DFT results

Q: What does r2SCAN give for the point defect Ir(Cd) in zinc-blende CdS [F4̄3m] (1-in-16 replacement)?
A: The energy of substitution is 3.41 eV.

Q: What does HSE06 give for the (100) facet of K₃InBr₄ [I4/mmm] (film thickness 6.5 Å)?
A: The mean nearest-neighbor separation is 3.210 Å, the distance between the top and bottom atomic planes of the slab is 3.478 Å and the shortest nearest-neighbor distance is 3.092 Å.

Q: What does r2SCAN give for the (110) surface of LaYAg2 [Fm-3m] (7.8 Å film)?
A: The surface energy σ is 0.94 J/m^2.

Task: estimate the r2SCAN result for Al substituting for Co (site 2 of 3) in Fe7Co5Ni2 [P4/mmm] (20% Al) (remark: doubtful).
Answer: cell parameter a 2.804 Å and cell length c 20.70 Å